- Ba2GeP2 (P21/c), Sn substituting for Ge, 1 in 8: hybrid DFT (HSE06) substitution energy E_sub 0.4 eV
- Bi2SbTe (R-3m), (10-10) surface, 5.3 Å film: hybrid DFT (HSE06) (remark: doubtful: it includes the strain energy of another functional's geometry) surface energy per unit area 0.2 J/m2